First-principles data

| Crystal | Case | Functional | Remark | Result |
|---|---|---|---|---|
| polar orthorhombic (Pca21) ZrO₂ with Sc on 3.12% of the cation sites and Ta on 3.12% of the cation sites | stress-free, one Zr₃₀ScTaO₆₄ SQS, monodomain, 1 = long axis, 3 = polarization direction with fluorite as the nonpolar reference | HSE06 | not checked against measurements | piezoelectric constant e33 -1.42 C/m²; piezoelectric constant e31 -2.14 C/m²; piezoelectric constant e32 -1.81 C/m²; piezoelectric constant e15 -0.35 C/m²; piezoelectric constant e24 0.64 C/m² |
| Sc-substituted wurtzite AlN (33.3% cation-site substitution) | (0001) monodomain film, in-plane biaxial strain -3%, a single quasi-random Al₃₂Sc₁₆N₄₈ configuration | LDA | not checked against measurements | piezoelectric constant e33 1.68 C/m²; piezoelectric constant e31 -0.82 C/m²; piezoelectric constant e15 -0.49 C/m²; piezoelectric constant e31,f of a clamped film -1.71 C/m² |